YCuAu (#63) / r²SCAN / Re(ε) at 633 nm: -0.52 / imaginary part of the dielectric constant at a wavelength of 633 nm: 12
CaPd4ZnGa2 (R-3m) / r²SCAN / Re(ε) at 633 nm: -7.5 / imaginary part of the dielectric constant at a wavelength of 633 nm: 11
La₃SeS₂ (#164) / r²SCAN+rVV10 / Re(ε) at 633 nm: -2.8 / imaginary part of the dielectric constant at a wavelength of 633 nm: 2.1
SrZn₂In₂ (#139) / r²SCAN / Re(ε) at 633 nm: -3.0 / imaginary part of the dielectric constant at a wavelength of 633 nm: 24
TiCrMn (#74) / r²SCAN / Re(ε) at 633 nm: 2.0 / imaginary part of the dielectric constant at a wavelength of 633 nm: 38
MoCuAl₂ (#65) / r²SCAN / Re(ε) at 633 nm: 0.14 / imaginary part of the dielectric constant at a wavelength of 633 nm: 21
Mg₁₄AlSb (#187) / r²SCAN / Re(ε) at 633 nm: -32 / imaginary part of the dielectric constant at a wavelength of 633 nm: 19
LaYSn₆ (#123) / r²SCAN / Re(ε) at 633 nm: -17 / imaginary part of the dielectric constant at a wavelength of 633 nm: 24